Calculated properties

At the r²SCAN+U level, calcium iron chromium oxide (Ca₂FeCrO₆) in P2₁/c shows a ρ_calc of 4.37 g/cm^3.